Simulation summary

rev-vdW-DF2 predicts that Ru(tmm)(CO)3 adsorbed on Ru(0001) precovered with 7.5 NH per nm² (1.59 nm² cell, tmm: trimethylenemethane) has a C-H bond length within the adsorbate of 1.16 Å and a longest C-O bond length within the adsorbate of 1.26 Å.
rev-vdW-DF2 gives CH4 adsorbed on Si-terminated PtSi(011) (axes b < a < c) a C-H bond length within the adsorbate of 1.10 Å.
rev-vdW-DF2 predicts that SiCl3CH3 adsorbed on Si-terminated ZrSi2(021) (axes c < a < b) has a C-H bond length within the adsorbate of 1.10 Å, a C-Si bond length within the adsorbate of 1.85 Å and a longest Si-Cl bond length within the adsorbate of 2.06 Å.
rev-vdW-DF2 predicts that the Al(CH3CH(CH2)CH3)2(Me-amd) adsorbate on the (Al,Ir)-terminated IrAl(110) slab (Me-amd: N,N'-dimethylacetamidinate) has a C-H bond length within the adsorbate of 1.16 Å, a Al-N bond length within the adsorbate of 2.22 Å and a longest C-N bond length within the adsorbate of 1.49 Å.
rev-vdW-DF2 predicts that MoO(PhEt) adsorbed on Mo(110) (PhEt: ethylbenzene) has a C-H bond length within the adsorbate of 1.16 Å and a Mo-O bond length within the adsorbate of 2.08 Å.
rev-vdW-DF2 predicts that Ru(cyclo[C(CHCH3)CHCHCHCH])(EtCp) adsorbed on Ru/Si-terminated CsCl-type RuSi(110) has a C-H bond length within the adsorbate of 1.20 Å.
rev-vdW-DF2 gives SiCl3CH3* on the Si-terminated hexagonal MoSi2(10-11) surface a C-H bond length within the adsorbate of 1.10 Å, a C-Si bond length within the adsorbate of 1.84 Å and a longest Si-Cl bond length within the adsorbate of 2.07 Å.
rev-vdW-DF2 predicts that adsorbed CH4 on Ir(111) has a C-H bond length within the adsorbate of 1.10 Å.